Computed values

Formula & Space group & System & Method & Remark & Result \\
\hline
the gas-phase insertion Nb(CH3)3Cl2 + SiCl2 → Nb(SiCl3)(CH3)3Cl & - & - & CCSD(T)//ωB97X-D3(BJ) & the same calculation in ωB97M-V missed its lab check on transition metals' reaction enthalpies & molar reaction enthalpy Δ$_r$H at T = 298 K -95.8 kJ/mol \\
H at the coincidence interface of Mo(110) with two sheets of graphene & - & one solute atom per 1.12 nm², matched at 16:22 surface cells, rotated by 6.2°, graphene strained by -0.1% and -2.6% & r2SCAN+rVV10 & the same calculation in r2SCAN missed its lab check; an idealized interface, with no sites tried inside the graphene & Rice-Wang change in cleavage work per impurity atom (negative when embrittling), impurity left on the Mo side of the cleaved interface -0.38 eV; W$_{sep}$(segregated) − W$_{sep}$(clean), solute on the Mo free surface -0.05 J/m2 \\
O vacancy occupied by a single H atom in a-SnO$_2$ & - & mean over sites, Fermi level at the conduction band minimum, against ½O$_2$ and ½H$_2$ & HISS & a learned potential made the glass; not checked against measurements & defect formation energy, q = +1 3.04 eV \\
the gas-phase ligand exchange HfH2I2 + BH3 → HfH3I + BH2I & - & - & r2SCAN-D4//ωB97X-D3(BJ) & not checked against measurements & molar reaction enthalpy Δ$_r$H at T = 298 K 127.9 kJ/mol \\
CCHCCCHCHCC* dissociation into CHCCCHCHCC* and C* on Rh(100) & - & - & optB88-vdW//rev-vdW-DF2 & not checked against measurements & ΔE of reaction with adsorbates at infinite separation -0.48 eV \\
amorphous ternary oxide containing indium and zinc in a mole ratio of 5 to 1 & - & O atom (bonded to 2 In and 1 Zn at 1.93 to 2.11 Å), pristine structure from quench run 3 & HSE06 on r2SCAN geometries & such values missed their lab check; a learned potential made the glass & ¹⁷O quadrupolar coupling constant C_Q 3.90 MHz \\
aqueous-phase reaction [SiF$_3$(BH$_3$)]⁻ + CH$_3$C(O)OOH → [SiF$_3$(OBH$_3$)]⁻ + CH$_3$COOH & - & 1 M in pure H2O, no dissociation, no explicit solvent waters & ωB97M-V/SMD//B3LYP-D4 & checked against only a few measurements & Δ$_r$G(25 °C) -450.1 kJ/mol; Δ$_r$E (electronic) -459.6 kJ/mol \\
fluorinated β-Ga$_2$O$_3$(010), θ(F) = 11.6 nm⁻² & - & reaction Ga* + 3 F* + 3 CF3COOH(g) → Ga vacancy + Ga(CF3COO)3(g) + 3 HF(g) at a top Ga atom (originally bonded to 3 F and 2 O), simulation cell with a 1.37 nm² cross-section parallel to the surface & ωB97M-V//r2SCAN+rVV10 & r2SCAN+rVV10 missed its lab check on which materials etch; the surface is metastable, as it has a lower form & overall ΔE per removed atom 4.43 eV \\
amorphous InGaZnO_x (In/Ga/Zn molar ratio 1/1/2) & - & Ga atom (bonded to 4 O; 3.89 Å from the defect) (the lower in coupling of 2 such) at an O vacancy holding one H (charge +1; as H on metal; the missing O was bonded to 1 In and 2 Zn; nearest metals Zn at 1.9 Å, Zn at 1.9 Å, In at 2.8 Å, Ga at 3.2 Å and Ga at 3.4 Å) & r2SCAN & such values missed their lab check; a learned potential made the glass; the sign means little, as η is near 1 & NQCC C_Q for Ga-71 -18.3 MHz; asymmetry parameter of the nuclear quadrupole interaction 0.93 \\
cubic N1 Zr1 & Fm$\bar{3}$m, cubic & (100) biaxial tension, equal in-plane strains, zero out-of-plane normal stress & RPBE & past the first instability in r2SCAN & average biaxial true stress at 10% equibiaxial strain 29.0 GPa; average biaxial true stress at 12% equibiaxial strain 30.2 GPa; average biaxial true stress at 14% equibiaxial strain 30.3 GPa; average biaxial true stress at 16% equibiaxial strain 30.1 GPa; average biaxial true stress at 18% equibiaxial strain 29.5 GPa \\
the transition state in the aqueous cleavage of the Si-Si bond of SiH-Si at a corner of a ten-atom cage cut from silicon and capped with H, as on a (111) face (a cluster model of silicon) by acid hydrolysis with H3O⁺ & - & 3 further explicit waters, etchant at 1 mol/L, direct path with no adduct; at this point: Si-O forms, Si-Si breaks and H transfer & ωB97M-V/SMD//B3LYP-D4 & - & Wiberg index of the scissile Si–Si bond to the leaving group 0.14; intrinsic atomic orbital (IAO) charge on the Si center 0.55 e; IAO charge on the leaving Si -0.17 e; WBI(Si–O, forming) 0.52 \\
diamond cubic Si & Fd-3m & Pt on Si's site next to Te on Si's site, in its lowest form at each charge & HSE06 & - & minimum principal component of the elastic dipole tensor, charge state +2, Fermi level at the valence band maximum (positive for expansion) 1.2 eV; intermediate principal value of the elastic dipole tensor (positive = expansive) for charge state +2, Fermi level at the VBM 1.2 eV; largest principal elastic dipole component, q = +2, Fermi level referenced to and set at the VBM (positive sign for lattice dilation) 18.0 eV \\